DFT results

the gas-phase oxidative addition Ru(PhEt) + HF → RuH(PhEt)F, PhEt: ethylbenzene by ωB97X-D3(BJ) -> internuclear distance of the reacting F–H bond in the second reactant 0.93 Å, Mayer bond index for the F-H bond that reacts in the second reactant 0.97, Hirshfeld atomic charge q(F) in the second reactant -0.22 e